CdZnGeO4 [P2/m] by BLYP+D3 => computed smallest direct gap 1.021 eV
PbHgSe2 [I-42d] by B1WC => computed smallest direct gap 2.091 eV